Simulation summary

According to rVV10, NdOAt (P4/nmm) has an average volume per atom of 26.9 A^3/atom.